Computed values

InAg2Ac2 (Cmmm) was studied in r²SCAN, where its magnitude of C_Q(In) equals 210 MHz and its highest pure quadrupole resonance frequency of indium equals 34.0 MHz.